Q: What does r2SCANh give for Mg₂Ge₂As₃P [C2]?
A: The electronic part of the relative permittivity (εel) is 8.93, the lowest optical phonon frequency at Γ is 85 1/cm and the maximum zone-center phonon frequency with LO-TO splitting is 388 1/cm.